Task: estimate the PBEsol on r²SCAN+rVV10 geometries result for a Pca2_1 HfO₂ (101) slab in vacuum (8 cation layers) (P ∥ c, 3 H₂O(ads) per face, 36 Å² cell) (remark: the same calculation in r2SCAN+rVV10 missed its lab check; includes the effect of the field from its faces' net charge; it may have no barrier to the lower form; only metastable).
Answer: E_ads per H₂O on the clean slab (negative if exothermic) -1.434 eV

Task: estimate the r²SCAN on r²SCAN+rVV10 geometries result for a Pca2_1 ZrO₂ (011) slab in vacuum (8 cation layers) (P ∥ c, 3 HF(ads) per face, 38 Å² cell) (remark: not checked against measurements; includes the effect of the field from its faces' net charge; rough, as the bare film leaves this phase).
Answer: E_ads per HF on the clean slab (negative if exothermic) -1.653 eV

Task: estimate the one-shot HSE06 on r²SCAN+rVV10 orbitals and geometries result for a Pca2_1 Hf₀.₅Zr₀.₅O₂ (011) slab in vacuum (8 cation layers) (spontaneous polarization along c, Hf/Zr/Hf/Zr plane sequence, top and bottom surfaces each with 1 H₂O added per 37 Å²) (remark: the same calculation in r2SCAN+rVV10 missed its lab check; includes the effect of the field from its faces' net charge; it may have no barrier to the lower form; rough, as the bare film leaves this phase; only metastable).
Answer: E_ads per H₂O on the clean slab (negative if exothermic) -0.895 eV